* transition state of the gas-phase ligand exchange B(CH3)3 + Si(CH3)3(N(CH3)2) → B(CH3)2(N(CH3)2) + Si(CH3)4, singlet path: ωB97X-D3(BJ) interatomic distance R(B-C) of the cleaving bond 2.11 Å, B–C Mayer BO (bond being broken) 0.37, interatomic distance R(Si-N) of the cleaving bond 2.18 Å, Si–N Mayer BO (bond being broken) 0.41, r_B–N (forming bond) 1.53 Å, Mayer bond order of the forming B-N bond 0.87